DFT results

Within r2SCAN, a Cr/GaAs(001) Schottky junction is found to have an energy per unit interface area of 1.63 J/m². the MgF2(100) [P42/mnm]/KH(100) [Fm-3m] interface was studied in r2SCAN+rVV10, where its work of separation equals 0.314 J/m², its shortest interfacial contact distance equals 1.88 Å and its interface dipole Δ equals 1.16 eV. Within r2SCAN+rVV10, the SrHg(100) [Pm-3m]/Cu(100) [Fm-3m] interface is found to have a work of separation of 2.10 J/m², a shortest interfacial contact distance of 2.50 Å and a contact potential V_c of -0.707 eV. Fm-3m PbS(100) on P4mm PbTiO3(210) was studied in r2SCAN+rVV10 with HSE06 band edges, where its valence band discontinuity ΔE_v (positive if higher in PbS) equals 1.72 eV and its conduction band discontinuity ΔE_c (positive if higher in PbS) equals -0.697 eV. Cu15Si4(110) [I-43d] on a PrAlO3(10-14) [R-3c] substrate was studied in r2SCAN+rVV10 with HSE06 band edges (remark: this method failed a lab check: a barrier's change between two metals on one substrate; 4f levels left out), where its electron Schottky barrier equals 1.53 eV and its hole Schottky barrier equals 3.91 eV. Fm-3m Ag(111) on P63/mmc V2AlC(0001) was studied in r2SCAN+rVV10, where its work of separation equals 3.57 J/m², its shortest interfacial contact distance equals 2.83 Å and its contact potential V_c equals -0.425 eV. Within r2SCAN+rVV10, the Ag2BaGeS4(001) [I-42m]/SrSe(100) [Fm-3m] interface is found to have a work of separation of 0.415 J/m², a shortest interfacial contact distance of 2.92 Å and an interface dipole Δ of 0.642 eV. Within r2SCAN+rVV10, the Rh2O3(100) [Pbcn]/Si(100) [Fd-3m] interface is found to have a work of separation of 3.37 J/m², a shortest interfacial contact distance of 1.65 Å and an interface dipole Δ of 0.0896 eV. the XeF2(101) [I4/mmm]/GaAs(100) [F-43m] interface was studied in r2SCAN+rVV10 with HSE06 band edges, where its valence band discontinuity ΔE_v (positive if higher in XeF2) equals -1.13 eV and its conduction band discontinuity ΔE_c (positive if higher in XeF2) equals 1.44 eV. the CaP(10-10) [P-62m]/CuGaSe2(110) [I-42d] interface was studied in r2SCAN+rVV10 with HSE06 band edges, where its valence band discontinuity ΔE_v (positive if higher in CaP) equals 0.368 eV and its conduction band discontinuity ΔE_c (positive if higher in CaP) equals 0.0308 eV. the V(100) [Im-3m]/Ti2Se(100) [Pnnm] interface was studied in r2SCAN+rVV10, where its work of separation equals 3.44 J/m², its shortest interfacial contact distance equals 2.35 Å and its contact potential V_c equals -0.0419 eV. Within r2SCAN+rVV10 with HSE06 band edges, the V2O5(001) [P21/m]/HfO2(111) [Fm-3m] interface is found to have a valence band discontinuity ΔE_v (positive if higher in V2O5) of -1.80 eV and a conduction band discontinuity ΔE_c (positive if higher in V2O5) of -4.40 eV. Pm-3m LaZn(111) on I41/amd CaCrO4(110) was studied in r2SCAN+rVV10 with HSE06 band edges (remark: this method failed a lab check: a barrier's change between two metals on one substrate), where its electron Schottky barrier equals 0.187 eV and its hole Schottky barrier equals 3.37 eV. Within r2SCAN+rVV10 with HSE06 band edges, Pnma MoO3(100) on P42/nmc HfO2(100) is found to have a valence band discontinuity ΔE_v (positive if higher in MoO3) of -1.78 eV and a conduction band discontinuity ΔE_c (positive if higher in MoO3) of -4.89 eV. Hf3AlN(001) [Cmcm] on a ScAlN2(100) [Pmc21] [wurtzite (11-20)] substrate was studied in r2SCAN+rVV10 with HSE06 band edges (remark: this method failed a lab check: a barrier's change between two metals on one substrate), where its electron Schottky barrier equals 1.43 eV and its hole Schottky barrier equals 2.78 eV. Within r2SCAN+rVV10 with HSE06 band edges, a vertical YOI/arsenene heterostructure of monolayers is found to have a conduction band discontinuity ΔE_c (positive if higher in YOI) of 1.12 eV.